Computed values

formula & symmetry & case & functional & remark & result \\
\hline
clean TiN(100) surface & - & one impact of a neutral 25 eV O atom, incident along the normal, aimed at a point 0.1 Å from the highest Ti atom, on a line that passes 0.10 Å from Ti 0.2 Å below the top and 0.10 Å from N 2.2 Å below the top, slab at 0 K & r²SCAN molecular dynamics & not checked against measurements; the pseudopotentials make the closest collision's repulsion too high; one trajectory, not a mean & number of slab bonds that remain broken 0.00 \\
the reaction Cu(P(CH3)3)(acac)* → Cu(P(CH3)3)* + acac* on Al-terminated θ-CuAl2(001) precovered with 5.5 CH3 per nm² & - & 1.83 nm² cell, acac: acetylacetonate & harmonic transition-state theory on RPBE//rev-vdW-DF2 & the surface itself rearranges; the layer rearranges into a higher form than its reference, and a lower one may exist; it may split as it lands; only an estimate, as no saddle converged; may be too fast, as any rise to the separated fragments isn't counted; the reactant is unbound in this method, so this means little & log10 of the forward rate constant in s⁻¹ at 200 °C 11.3; log10 of the forward rate constant in s⁻¹ at 300 °C 11.6; log10 of the forward rate constant in s⁻¹ at 400 °C 11.8 \\
Re(0001) bearing 3.8 terrace F per nm² & - & etch step *ReF4 + *F → ReF5(g) (the Re is an adatom, and takes F from the terrace), 1.05 nm² supercell & r²SCAN+rVV10 & not checked against measurements; the open-shell product is less sure & reaction energy with the separated products as the final state 4.05 eV; energy to desorb the gaseous product 3.09 eV; energy to desorb the gaseous product from its lowest-energy adsorbed form found 3.82 eV \\
acetylacetone (enol) adsorbed on bare GaP(110) & - & coverage 0.80 per nm², intact & HSE06-D3//r²SCAN+rVV10 & the same calculation in r2SCAN+rVV10 missed its lab check & adsorption energy E$_{ads}$ (negative = exothermic) -1.18 eV \\
tetragonal Al$_2$SbAs & P$\bar{4}$m2, tetragonal & Zr$_{Al}$ defect, ordered alloy, at the chemical-potential limit that minimizes the defect formation energy, μ_Zr = -1.66 eV and μ_Al = -0.15 eV referenced to the elements & r²SCAN+rVV10 with HSE06 band edges & not checked against measurements & formation energy at the VBM for charge state +1 1.48 eV; formation energy at the VBM for charge state -1 4.25 eV; defect formation energy with E$_F$ halfway between the VBM and CBM 2.14 eV \\
cubic boron nitride & - & S$_{N}$-Vac$_{B}$ pair, lowest-energy configuration for each charge state & HSE06 & not checked against measurements & lowest principal value of the defect elastic dipole, q = -1, Fermi energy at the valence-band maximum (expansion positive) -4.5 eV; elastic dipole P$_{mid}$ (intermediate eigenvalue, positive for outward expansion of the crystal), charge -1, E$_F$ = VBM 25.8 eV; P$_1$ in the -1 charge state for E$_F$ = E$_v$ (elastic dipole principal values ordered P$_1$ ≥ P$_2$ ≥ P$_3$, positive for dilatation of the crystal) 25.8 eV \\
Zr on Ta's site in amorphous TaB2 & - & mean over sites & RPBE on r²SCAN geometries & not checked against measurements; a learned potential made the glass & site-substitution energy against elemental bulk Zr and Ta -0.50 eV \\
a-In–Ga–Zn–O with cation ratio In:Ga:Zn = 4:1:1 & - & O atom (bonded to 3 In; 2.97 Å from the defect) at an O vacancy (charge 0; the missing O was bonded to 2 In and 1 Ga; nearest metals Ga at 1.6 Å, In at 1.8 Å, In at 2.5 Å, In at 3.3 Å and In at 3.5 Å) & r2SCAN & such values missed their lab check; a learned potential made the glass & electric quadrupole coupling constant C_Q of the O-17 nucleus 4.77 MHz; electric-field-gradient (EFG) asymmetry η 0.65 \\
thermal ALD of ruthenium on Ru(0001) with RuH$_2$(PF$_3$)$_4$ as the precursor, followed by O$_3$ and then H$_2$ & - & doses: 10 Pa for 2 s then 100 Pa for 10 s then 100 Pa for 10 s, with 5 s purges & a mean-field microkinetic model on r²SCAN+rVV10//rev-vdW-DF2 (worse than guessing on published processes) & this model missed its lab check; unlimited, CVD-like growth from an endless supply of gas, with solid RuO2 favoured & net areal density of Ru atoms added per cycle at 100 °C 0.38 atoms/nm² \\
pristine tantalum (110) substrate & - & Si atom (in SiH; bonded to H, and to 4 Ta of the surface) of the adsorbed product of the step SiH3* → SiH2* + H* (earlier: SiH4 dissociates at its bond to H), surface coverage 0.81 nm⁻² & PBEsol ΔSCF on r²SCAN+rVV10 geometries & not checked against measurements; the product may have lower forms & XPS chemical shift of Si 2p3/2 vs. Si bonded to 4 H in SiH$_4$(g) (adsorbate-free surface work function added) -3.26 eV \\
HfAl$_2$O$_5$ (amorphous) & - & one Ne atom, site of lowest insertion energy in one supercell, nearest atom of the unperturbed glass 2.3 Å from its center, tightest contact Ne–O 2.46 Å & rev-vdW-DF2 on r²SCAN+rVV10 geometries & not checked against measurements; a learned potential made the glass & E$_{sol}$ (vs. free gas, < 0 if bound) 0.65 eV \\
cubic Cu$_2$O (copper(I) oxide) & Pn$\bar{3}$m, cubic & Na$_{Cu}$-H$_{i}$ pair, lowest-energy configuration for each charge state & DD-r²SCAN & the supercell may bias an open shell's anisotropy; not checked against measurements & lowest principal elastic dipole moment at charge 0 (positive sign: defect expands the lattice) 5.6 eV; middle principal value of the elastic dipole tensor P$_{ij}$ at q = 0 (positive = expands the crystal) 7.1 eV; elastic dipole tensor, max. principal value (q = 0, > 0 for expansion) 8.7 eV \\
one S atom on free-standing monolayer 1H-MoS2 with O in place of one S of the upper face & - & - & RPBE-D3(0) on r²SCAN+rVV10 geometries & barely checked against measurements; a lower state that displaces an atom of the sheet isn't counted & energy required to remove the atom from its most stable site to the free-atom state 2.01 eV; change in adsorption energy from the pristine sheet to the deepest site, negative if more strongly bound 0.03 eV \\
initially bare tetragonal SrTiO3(001), TiO2-ended, after adsorbing 7.4 HBr per nm² & - & 1.21 nm² cell & r²SCAN+rVV10 & a rebuilt layer, which a real surface needn't reach & mean bond length before surface treatment for the retained back bonds to titanium of a lifted surface oxygen atom binding 2 added H 1.847 Å; avg. O–Ti backbond length, post-modification (intact bonds only, raised surface O with 2 added H attached) 2.100 Å \\
Mg3CdTe4 & P-43m & N on Te's site, an ordered alloy, with the pure elements as reservoirs & rev-vdW-DF2 with HSE06 band edges & not checked against measurements & defect formation energy with E$_F$ halfway between the VBM and CBM 1.49 eV; lowest-formation-energy charge state at midgap -1 e \\
a-In–Ga–Zn–O with cation ratio In:Ga:Zn = 3:2:1 & - & O atom (bonded to 3 In; 3.09 Å from the defect) at interstitial H (charge +1; as a hydroxyl; nearest metals Ga at 2.4 Å, In at 2.6 Å, Ga at 2.7 Å, Ga at 2.7 Å and In at 3.2 Å) & r2SCAN & such values missed their lab check; a learned potential made the glass & electric quadrupole coupling constant C_Q of the O-17 nucleus 5.60 MHz; electric-field-gradient (EFG) asymmetry η 0.23 \\